{"formula": "vitreous La2Si2O7", "case": "reaction La-O + H2O → La-OH + H-O of one molecule with one La-O bond, at one 2.16 Å bond picked for a low transition state, with the attacked La bonded to 6 O, and the leaving O to 3 La at angles of 127° and 138° to the bond", "xc": "r2SCAN+rVV10", "remark": "barely checked against measurements; a learned potential made the glass; other bonds change too; probably about 0.2 eV too low, to judge by coupled cluster on molecules; the search is unsure in glasses with a metal; the attacked bond doesn't fully break; a higher saddle may lie on the way", "activation energy Ea from the lowest-energy pre-reaction state at the bond [eV]": 0.62}
{"formula": "monoclinic HfO2", "sg": "No. 14", "case": "vacancy-indium pair (Vac_O–In_Hf), charge +2, spin 1/2, on the O site with 3 Hf at a mean 2.08 Å, about C1 symmetry, nucleus: Hf with 7 O at 2.03 to 2.23 Å, 2.19 Å from the atom with the most spin", "xc": "PBEsol on HSE06 geometries", "spin-up minus spin-down electron count in the atom's Voronoi cell [electrons]": -0.008}
{"formula": "Zn–Ag pair (neutral atoms, isolated)", "case": "lowest electronic state found, head-on collision, by centre-of-mass energy", "xc": "scalar-relativistic CCSD(T)", "remark": "not checked against measurements", "distance of closest approach at 1 eV [Å]": 2.000, "distance of closest approach at 3 eV [Å]": 1.832, "distance of closest approach at 10 eV [Å]": 1.599, "distance of closest approach at 30 eV [Å]": 1.364, "distance of closest approach at 100 eV [Å]": 1.103}
{"formula": "strained Si(001)-2x1:Cl (−1.5% in-plane, negative for compression)", "case": "reaction GeH4(g) + Cl* → H* + GeH3Cl(g) (exchange with a surface group; the two bonds swap partners) at a surface Si atom, 2.29 nm² cell", "xc": "transition-state theory on RPBE//r2SCAN+rVV10", "remark": "not checked against measurements", "log10 of the gas-surface reaction rate in s⁻¹ per free site at a reactant gas pressure of 1 Torr and 400 °C": -14.4, "log10 of the gas-surface reaction rate in s⁻¹ per free site at a reactant gas pressure of 1 Torr and 600 °C": -10.3, "log10 of the gas-surface reaction rate in s⁻¹ per free site at a reactant gas pressure of 1 Torr and 800 °C": -7.7, "log10 of the gas-surface reaction rate in s⁻¹ per free site at a reactant gas pressure of 1 Torr and 1000 °C": -5.9}
{"formula": "gaseous Zr(OH)4", "xc": "PBE0-D3(BJ)", "Zr-O bond distance, center to ligand [Å]": 1.932, "intrinsic atomic orbital charge on the central Zr [e]": 1.70, "net Bader charge on the Zr center [e]": 2.70}
{"formula": "4H-SiC(000-1) surface covered with H atoms", "case": "reaction SiH4(g) + H* → SiH3* + H2(g) (exchange with a surface group; the molecule's Si atom gives one of its own H atoms to the leaving group, and takes the surface's) at a surface C atom, 0.98 nm² cell", "xc": "transition-state theory on rev-vdW-DF2//r2SCAN+rVV10", "remark": "not checked against measurements; a higher saddle may lie on the way; an unconfirmed saddle", "log10 of the pseudo-first-order rate constant (s⁻¹) for reaction of a free site with the gas at 1 Torr and 1100 °C": -0.4, "log10 of the pseudo-first-order rate constant (s⁻¹) for reaction of a free site with the gas at 1 Torr and 1350 °C": 1.1, "log10 of the pseudo-first-order rate constant (s⁻¹) for reaction of a free site with the gas at 1 Torr and 1600 °C": 2.3}
{"formula": "Hf(NEt2)4 adsorbed on amorphous Al2O3 with 7.2 OH per nm²", "case": "coverage 0.45 per nm², reacted: HfC16H41N4 (with H from the surface, on O)", "xc": "HSE06-D3//r2SCAN+rVV10", "remark": "not checked against measurements; one small patch, and a learned potential made the glass; the surface is metastable, as it has a lower form; other products may be lower", "adsorption energy with surface reaction, referenced to the gas-phase molecule (exothermic negative) [eV]": -2.56}
{"formula": "amorphous SiO2 with 4.1 OH per nm²", "case": "C atom (in C7H8OSi; bonded to 2 C and Si) of the adsorbed product of the step O-H* + O-SiPh(OMe)2* → (O)2SiPh(OMe)* + MeOH (earlier: SiPh(OMe)3 binds at O-H and loses OMe as MeOH), coverage 0.69 per nm²", "xc": "r2SCAN ΔSCF on r2SCAN+rVV10 geometries", "remark": "its lab check passed, but had no case like this; one small patch, and a learned potential made the glass; the surface is metastable, as it has a lower form; the product may have lower forms", "carbon 1s ionisation energy referred to the adsorbate-free surface's vacuum level after calibration against a single measured line [eV]": 289.94}
{"formula": "Mo", "sg": "Im-3m", "case": "in shear on (110) along [1-10], other stresses relaxed", "xc": "RPBE", "shear component of the Cauchy stress at an imposed shear strain of 17.5% [GPa]": 16.7, "shear component of the Cauchy stress at an imposed shear strain of 18.4% [GPa]": 16.2, "shear component of the Cauchy stress at an imposed shear strain of 19.2% [GPa]": 15.4, "shear component of the Cauchy stress at an imposed shear strain of 21% [GPa]": 13.6}
{"formula": "adsorbate-free Ru(0001)", "case": "one impact of a neutral 25 eV F atom, incident along the normal, aimed at a point 0.1 Å from the highest Ru atom, on a line that passes 0.10 Å from Ru at the top and 1.48 Å from Ru 2.0 Å below the top, slab at 0 K, depths below the host's highest atom, negative above it", "xc": "r2SCAN molecular dynamics", "remark": "one trajectory, not a mean", "Ek(slab) after 0.5 fs [eV]": 0.00, "Ek(slab) after 4.3 fs [eV]": 0.00, "Ek(slab) after 8 fs [eV]": 0.00, "Ek(slab) after 12.4 fs [eV]": 3.00, "Ek(slab) after 14.6 fs [eV]": 10.35, "Ek(slab) after 20.1 fs [eV]": 12.82}
{"formula": "gaseous W(OH)2", "case": "name: dihydroxotungsten", "xc": "B2GP-PLYP-D3(BJ)//ωB97X-D3(BJ)", "remark": "not checked against measurements", "first VDE of the corresponding monoanion [eV]": 1.29}
{"formula": "solid Mo(iPr-guan)(C3H7N)Cl3 (C3H7N has SMILES CC(C)[N-2])", "case": "molecular crystal, space group P-1, 2 formula units per primitive cell, hypothetical packing copied from the W analogue, an ordered model of a disordered crystal", "xc": "rev-vdW-DF2", "mass per unit volume [g cm⁻³]": 1.518}
{"formula": "the gas-phase dissociative electron attachment e⁻ + SnMe2(NMe2) → SnMe2⁻ + NMe2", "xc": "r2SCAN-D4//ωB97X-D3(BJ)", "remark": "not checked against measurements", "thermodynamic energy threshold E_thr at 0 K [eV]": 0.69}
{"formula": "PtAl", "sg": "No. 198", "case": "off-center substitutional N at the Pt site", "xc": "DFT-PBEsol", "remark": "not checked against measurements; a host atom left its site as it relaxed", "E_f − E_f,min for N sites, Pt-rich limit bounded by zero native defect formation energy [eV]": 0.95, "E_f − E_f,min for N sites, Al-rich limit bounded by zero native defect formation energy [eV]": 0.00, "defect formation energy relative to the lowest-energy N site, with chemical potentials halfway between their extremes [eV]": 0.00}
{"formula": "bond scission in Ta(CH3)(NH2)Cl2* to give Ta(NH2)Cl2* and CH3* on the N-terminated ε-TaN(10-11) slab", "xc": "harmonic transition-state theory on RPBE//rev-vdW-DF2", "remark": "the barrier may be too low, as DFT didn't follow the whole path", "log₁₀ of the forward rate constant kf (s⁻¹) at 200 °C": 7.0, "log₁₀ of the forward rate constant kf (s⁻¹) at 300 °C": 8.0, "log₁₀ of the forward rate constant kf (s⁻¹) at 400 °C": 8.8, "log₁₀(k_−1/s⁻¹), reverse step, per site with θ = 1 for each reacting adsorbate, T = 300 °C": 1.1}
{"formula": "wurtzite Al0.75Sc0.25N with 6.25% Mg on the cation sublattice compensated by V_N on 2.08% of N sites", "case": "stress-free, one quasi-random Al33Sc12Mg3N47 cell, lowest unconstrained path found for polarization reversal in 48 formula units", "xc": "DFT (LDA)", "remark": "not checked against measurements", "ferroelectric switching barrier [meV per formula unit]": 59.2}
{"formula": "gas-phase electron-impact dissociative ionization e + CHFClI → CHFCl⁺ + I + 2e", "xc": "CCSD(T)//ωB97X-D3(BJ)", "thermodynamic energy threshold E_thr at 0 K [eV]": 10.45}
{"formula": "amorphous In-Ga-Zn oxide (In:Ga:Zn = 4:1:1)", "case": "O atom (bonded to 3 In; 3.84 Å from the defect) at an O vacancy (charge +2; the missing O was bonded to 4 In; nearest metals In at 2.2 Å, In at 2.2 Å, In at 2.7 Å, In at 3.4 Å and In at 3.7 Å)", "xc": "DFT-r2SCAN", "remark": "not checked against measurements; a learned potential made the glass; includes a lasting rearrangement of the glass; without the cell's charged background, about 0.2 eV higher per unit of positive charge; with the core hole its sign may differ", "initial-state oxygen 1s core-electron binding energy minus its mean value in the film without defects [eV]": -0.53, "initial-state O 1s core-level binding energy shift relative to the same atom in the defect-free structure [eV]": -0.34}
{"formula": "(10-10) surface of AlN with one NH2 group bound to each outermost aluminum atom and one hydrogen atom to each outermost nitrogen atom", "case": "C atom (in C3H9AlNO; bonded to H, O and 2 C) of the adsorbed product of the step N-AlMe(OiPr)* + NH3 → N-Al(NH2)(OiPr)* + CH4 (earlier: AlMe2(OiPr) monomer binds at N-H and loses Me as CH4), coverage 1.08 per nm²", "xc": "r2SCAN+rVV10", "remark": "the product may have lower forms", "interatomic distance between bonded C and H atoms [Å]": 1.10, "interatomic distance between bonded C and O atoms [Å]": 1.41, "shortest C–C bond length [Å]": 1.52, "longest C-C bond distance [Å]": 1.53, "height above the topmost non-hydrogen atom of the adsorbate-free surface [Å]": 2.2}
{"formula": "Al(CH3CH(CH2)CH3)3I* → Al(CH3CH(CH2)CH3)3* + I* on the Al-terminated Al3Ti(110) surface", "xc": "optB88-vdW//rev-vdW-DF2", "remark": "this method puts whole depositions too far uphill", "ΔE of reaction with adsorbates at infinite separation [eV]": -0.02}
{"formula": "In-Ga-Zn oxide (amorphous, 5:1:6 metal atomic ratio)", "case": "O atom (bonded to 2 In, 1 Ga and 1 Zn at 2.08 to 2.14 Å), defect-free, quenched sample 4", "xc": "LAK on r2SCAN geometries", "remark": "such values missed their lab check; a learned potential made the glass", "nuclear quadrupole coupling constant C_Q of ¹⁷O [MHz]": -2.42}
{"formula": "CO* → C* + O* on Al/Sc-terminated Al3Sc(111)", "xc": "harmonic transition-state theory on r2SCAN+rVV10//rev-vdW-DF2", "remark": "the same calculation in rev-vdW-DF2 missed its lab check on barriers; no saddle, as the path falls straight to the products", "log₁₀ of the forward rate constant kf (s⁻¹) at 200 °C": 8.8, "log₁₀ of the forward rate constant kf (s⁻¹) at 300 °C": 9.2, "log₁₀ of the forward rate constant kf (s⁻¹) at 400 °C": 9.6, "log10 of the reaction probability per gas-surface collision at 300 °C": 0.0}
{"formula": "gaseous Bi(tBu)Cl2", "xc": "PBE0-D3(BJ)", "Bi-C bond distance, center to ligand [Å]": 2.282, "Bi-Cl bond distance, center to ligand [Å]": 2.445, "intrinsic atomic orbital charge on the central Bi [e]": 0.96, "net Bader charge on the Bi center [e]": 1.30}
{"formula": "Pb2ZrTiO6", "sg": "No. 160", "case": "molybdenum-on-zirconium substitution", "xc": "DFT-HSE06", "remark": "the carriers may be the host's own; a charge may not be stable; a further charge may be stable", "lowest stable charge state [e]": -3}
{"formula": "the gas-phase reaction SiH2(NEt2)2 → SiH3(NEt2) + EtN=CHMe", "xc": "transition-state theory on PBE0-D3(BJ)", "remark": "not checked against measurements", "lg(k∞/s⁻¹) at T = 200 °C": -19.2, "lg(k∞/s⁻¹) at T = 300 °C": -13.6, "lg(k∞/s⁻¹) at T = 400 °C": -9.6}
{"formula": "reaction Ir(CH2CHCHCH2)(Cp)* + O* → Ir(CH2CHCCH2)(Cp)* + OH* on Ir(111)", "xc": "harmonic transition-state theory on r2SCAN+rVV10//rev-vdW-DF2", "remark": "the same calculation in rev-vdW-DF2 missed its lab check on barriers; a lower path, on which other bonds change too, may exist; no saddle was found on the path", "log10(kf/s⁻¹) at 200 °C, per site at unit coverages": 8.4, "log10(kf/s⁻¹) at 300 °C, per site at unit coverages": 9.4, "log10(kf/s⁻¹) at 400 °C, per site at unit coverages": 10.1, "log₁₀(k_−1/s⁻¹), reverse step, per site with θ = 1 for each reacting adsorbate, T = 300 °C": -18.3}
{"formula": "amorphous indium-gallium oxide (2:1 In:Ga)", "case": "H atom (neighbours In at 1.90 Å (which has 5 O), In at 2.18 Å (5 O), In at 2.43 Å (5 O); nearest O at 2.76 and 2.77 Å) at an O vacancy holding two H (charge +2; as one H on metal and a hydroxyl; the missing O was bonded to 4 In; nearest metals In at 2.1 Å, In at 2.2 Å, In at 2.3 Å, In at 2.6 Å and In at 3.6 Å)", "xc": "HSE06 on r2SCAN geometries", "remark": "such values missed their lab check, which had only other elements; a learned potential made the glass", "²H quadrupolar coupling constant (C_Q) [MHz]": 0.041, "electric-field-gradient (EFG) asymmetry η": 0.40}
{"formula": "Al3Hf", "sg": "I4/mmm", "case": "antisite disorder, D022 structure, long-range order parameter 0.00, where 1 is ordered and 0 random", "xc": "DFT-PBEsol", "remark": "a cell changed shape, which a film might not allow", "smallest nearest-neighbour separation between hafnium atoms [Å]": 2.86, "minimum Hf–Al nearest-neighbor distance [Å]": 2.63, "smallest nearest-neighbour separation between aluminum atoms [Å]": 2.51}
{"formula": "gaseous GaH2(SMe2)", "case": "name: (dimethyl sulfide)dihydridogallium", "xc": "ωB97M-V//ωB97X-D3(BJ)", "remark": "not checked against measurements", "first adiabatic ionization energy [eV]": 5.51}
{"formula": "vitreous InGaZnO4", "case": "reaction Zn-O + H2O → Zn-OH + H-O of one molecule with one Zn-O bond, lowest found in a search over such bonds", "xc": "r2SCAN on r2SCAN+rVV10 geometries", "remark": "the same calculation in r2SCAN+rVV10 missed its lab check on reaction energies; a learned potential made the glass; the search is unsure in glasses with a metal; includes a lasting rearrangement of the glass", "ΔEr with respect to the isolated gas molecule and the empty glass host (exothermic if < 0) [eV]": -0.38}
{"formula": "amorphous-phase In2O3", "case": "In atom (bonded to 6 O; 3.98 Å from the defect) at an O vacancy (charge 0; the missing O was bonded to 3 In; nearest metals In at 1.9 Å, In at 2.4 Å, In at 3.1 Å, In at 3.7 Å and In at 3.8 Å)", "xc": "HSE06 on r2SCAN geometries", "remark": "such values missed their lab check, which had only other elements; a learned potential made the glass; the structure isn't a minimum in HSE06; it may ionize in a larger cell; includes a lasting rearrangement of the glass", "C_Q(¹¹⁵In) [MHz]": -164}
{"formula": "polar orthorhombic (Pca21) Hf0.5Zr0.5O2 with Zn on 3.12% of the cation sites and compensating vacancies on 1.56% of the O sites", "case": "(111) film at -2% biaxial strain, one quasi-random Zr16Hf15ZnO63 cell, single domain, axis 1 the long one and 3 along the polarization as counted from fluorite", "xc": "DFT (LDA)", "remark": "not checked against measurements", "e33 [C/m2]": -2.15, "e31 [C/m2]": -1.01, "e32 [C/m2]": -1.77, "e15 [C/m2]": -0.13, "e24 [C/m2]": 0.72}